CoSi in P213, S on Si's site
functional: RPBE
remark: not checked against measurements
formation energy relative to that of S's most stable site (extreme Co-rich limit, where a native defect costs no energy): 0.00 eV
formation energy relative to that of S's most stable site (extreme Si-rich limit, where a native defect costs no energy): 0.00 eV
formation energy relative to that of S's most stable site (chemical potentials midway between their two extremes): 0.00 eV

Ru in P6₃/mmc, sulfur on a lattice site (S_Ru)
functional: RPBE
remark: not checked against measurements
formation energy relative to that of S's most stable site: 0.00 eV

AlRu in Pm-3m, interstitial sulfur (Sᵢ)
functional: r2SCAN
remark: not checked against measurements; may not be converged with the cell's size
formation energy relative to that of S's most stable site (extreme Ru-rich limit, where a native defect costs no energy): 2.96 eV
formation energy relative to that of S's most stable site (extreme Al-rich limit, where a native defect costs no energy): 2.01 eV
formation energy relative to that of S's most stable site (chemical potentials midway between their two extremes): 2.48 eV

CoSi₂ in Fm-3m, substitutional sulfur impurity at the cobalt site (S_Co)
functional: RPBE
remark: not checked against measurements
formation energy relative to that of S's most stable site (extreme Co-rich limit, where a native defect costs no energy): 0.67 eV
formation energy relative to that of S's most stable site (extreme Si-rich limit, where a native defect costs no energy): 0.00 eV
formation energy relative to that of S's most stable site (chemical potentials midway between their two extremes): 0.00 eV

Ta in Im-3m, off-center S on the Ta site
functional: PBEsol
remark: not checked against measurements
formation energy relative to that of S's most stable site: 0.42 eV

CuAl2 in I4/mcm, interstitial S
functional: r2SCAN
remark: not checked against measurements
formation energy relative to that of S's most stable site (extreme Cu-rich limit, where a native defect costs no energy): 0.27 eV
formation energy relative to that of S's most stable site (extreme Al-rich limit, where a native defect costs no energy): 0.00 eV
formation energy relative to that of S's most stable site (chemical potentials midway between their two extremes): 0.05 eV

AlNi in Pm-3m, substitutional sulfur impurity at the aluminum site (S_Al)
functional: r2SCAN
remark: not checked against measurements
formation energy relative to that of S's most stable site (extreme Ni-rich limit, where a native defect costs no energy): 0.00 eV
formation energy relative to that of S's most stable site (extreme Al-rich limit, where a native defect costs no energy): 0.88 eV
formation energy relative to that of S's most stable site (chemical potentials midway between their two extremes): 0.00 eV

NiSi in Pnma, interstitial sulfur (Sᵢ)
functional: r2SCAN
remark: not checked against measurements; a host atom left its site as it relaxed
formation energy relative to that of S's most stable site (extreme Ni-rich limit, where a native defect costs no energy): 3.54 eV
formation energy relative to that of S's most stable site (extreme Si-rich limit, where a native defect costs no energy): 1.91 eV
formation energy relative to that of S's most stable site (chemical potentials midway between their two extremes): 2.48 eV

ScAl₃ in Pm-3m, substitutional sulfur impurity at the aluminum site (S_Al)
functional: r2SCAN
remark: not checked against measurements
formation energy relative to that of S's most stable site (extreme Al-rich limit, where a native defect costs no energy): 0.48 eV
formation energy relative to that of S's most stable site (extreme Sc-rich limit, where a native defect costs no energy): 0.00 eV
formation energy relative to that of S's most stable site (chemical potentials midway between their two extremes): 0.00 eV

Mo in Im-3m, S on Mo's site
functional: RPBE
remark: not checked against measurements
formation energy relative to that of S's most stable site: 0.00 eV

MoSi₂ in I4/mmm, interstitial sulfur (Sᵢ)
functional: RPBE
remark: not checked against measurements; a host atom left its site as it relaxed; may not be converged with the cell's size
formation energy relative to that of S's most stable site (extreme Mo-rich limit, where a native defect costs no energy): 6.10 eV
formation energy relative to that of S's most stable site (extreme Si-rich limit, where a native defect costs no energy): 4.48 eV
formation energy relative to that of S's most stable site (chemical potentials midway between their two extremes): 4.76 eV

Al in Fm-3m, off-center S on the Al site
functional: r2SCAN
remark: not checked against measurements
formation energy relative to that of S's most stable site: 0.00 eV